First-principles data

* AmMoO4Br in P-1: r²SCAN Am 6d PDOS per atom integrated over occupied states 1.2, barycentre of the filled part of the Am 6d band referenced to the valence band edge Ev -4.03 eV, Am 5f PDOS per atom integrated over occupied states 6.2, barycentre of the filled part of the Am 5f band referenced to the valence band edge Ev -0.61 eV, Mo 4d PDOS per atom integrated over occupied states 3.4, barycentre of the filled part of the Mo 4d band referenced to the valence band edge Ev -5.60 eV
* Ba3Zn2Ge4 in C2/m, no. 12: r²SCAN Ba 5p PDOS per atom integrated over occupied states 6.0, occupied Ba 5p band center relative to the Fermi level -13.84 eV, Zn 3d PDOS per atom integrated over occupied states 10, occupied Zn 3d band center relative to the Fermi level -7.63 eV, Ge 4s PDOS per atom integrated over occupied states 1.6, occupied Ge 4s band center relative to the Fermi level -8.50 eV
* CuSe2 in P63/mmc: r²SCAN Cu 3d PDOS per atom integrated over occupied states 9.6, occupied Cu 3d band center relative to the Fermi level -2.79 eV, Se 4p PDOS per atom integrated over occupied states 4.4, occupied Se 4p band center relative to the Fermi level -3.78 eV
* SnBiP in C2/m, no. 12: r²SCAN+rVV10 Bi 6p PDOS per atom integrated over occupied states 3.1, occupied Bi 6p band center relative to the Fermi level -2.73 eV, P 3p PDOS per atom integrated over occupied states 3.4, occupied P 3p band center relative to the Fermi level -4.88 eV